Computed values

Compound	Symmetry	Case	Theory	Remark	Result	lab value
rhombohedral BaCaMgH6	R3	-	DD-RSH-CAM with spin-orbit coupling	-	theoretical energy by which the lowest direct gap exceeds the band gap with the DD-RSH-CAM functional 0.08 eV	-
V15AlB16	Pmm2	-	r2SCAN meta-GGA	-	density ρ 5.56 g/cm³; ΔE vs. competing phases 31 meV/atom; cohesive energy per atom 6.25 eV per atom; total DOS at the Fermi energy 0.24 per eV per atom	-
orthorhombic BBO	Pbcn	-	r2SCAN meta-GGA	-	shear modulus 31 GPa; E-modulus 79 GPa	BaB2O4 (β, R3): shear modulus = 11 GPa; BaB2O4 (phase not stated): Young's modulus = 30 GPa
Nb14C6NTe7Se7	P3	-	r2SCAN+rVV10	-	volume 18.5 A^3/atom	-
orthorhombic nickel germanide	-	isolated Bi solute atom	r2SCAN meta-GGA	-	enthalpy of solution of Bi substituting for Ge 1.38 eV; solution energy of Bi on the Ge site at saturation 1.38 eV; volume change per Bi atom substituting for Ge 11.7 Å3; solute–vacancy binding energy of Bi substituting for Ge 0.75 eV	-
wurtzite magnesium sulfide	P6_3mc	neutral magnesium vacancy	r2SCAN meta-GGA	-	net magnetic moment of the vacancy supercell relative to the pristine supercell 2 μ_B	-
orthorhombic rhodium	Amm2	-	r2SCAN meta-GGA	-	magnetization M 0.00 μB per atom	-
triclinic MgCd2ZnGe4N8	P1	-	HSE06+D3	-	volume 12.0 A^3/atom	-
Ga3AlO6	Pna21	-	r2SCAN+rVV10	-	density ρ 5.65 g/cm³; ΔE vs. competing phases 13 meV/atom; cohesive energy per atom 5.43 eV per atom	-
orthorhombic La2Ir2O7	Imma	-	r2SCAN meta-GGA	-	magnetization M 0.00 μB per atom	-
LiHfSnP3	P-3m1	-	r2SCAN+rVV10	-	ΔH_f -0.64 eV per atom	-
monoclinic Zr5O2(1 0 0) surface	C2/c	-	r2SCAN meta-GGA	-	E_surf 1.89 J m⁻²	-
tetragonal Zr2CuAu3In2	P-4m2	-	HSE06 hybrid DFT	-	volume 18.7 A^3/atom	-
trigonal Ti3Sn2B4(0001) surface	P-3m1	-	r2SCAN meta-GGA	-	E_surf 0.42 J m⁻²	-
Cs2Mo3Te4	Pm-3m	-	r2SCAN meta-GGA	-	magnetization M 0.00 μB per atom	-
triclinic Mn4H17P9O23	P1	-	r2SCAN+U+rVV10	-	theoretical band gap E_g 4.94 eV	-
trigonal MnBe2P2	P-3m1	-	r2SCAN meta-GGA	-	bulk elastic modulus 93 GPa	-
hexagonal TmV17B36	P6/mmm	-	DFT (PBEsol)	-	ΔH_f -0.80 eV per atom	-
orthorhombic Ba2TbGaSe5	Cmc2_1	elements: metals	HSE06 hybrid DFT	-	formation energy of the most stable exchange antisite pair 1.37 eV	-
orthorhombic Sc2Ge3Te	Cmcm	-	r2SCAN+rVV10	-	ΔH_f -0.75 eV per atom	-
orthorhombic CsNd8Co8Si8	Cmmm	-	r2SCAN+rVV10	4f moments left out	maximum on-site magnetic moment 0.73 μ_B; saturation magnetization 0.00 T; magnitude of the spin polarisation P at the Fermi energy 0.00 %; energy of the lowest non-ferromagnetic order relative to the ferromagnetic state -12 meV per magnetic atom	-
Ca3TeO6	P21/c	(101) surface	band alignment in G0W0 (on r2SCAN's bands)	about 1.8 eV more on a face of like energy	ionisation energy of the most stable surface (G₀W₀) 6.42 eV; E_vac − E_CBM (G0W0, most stable face) -0.05 eV	-
Ti7C6Te	P63/mmc	-	DFT (PBEsol)	-	ΔH_f -0.84 eV per atom	-
tetragonal ZrNb4Si2Sb	I4/mcm	-	r2SCAN meta-GGA	-	volume 17.7 A^3/atom	-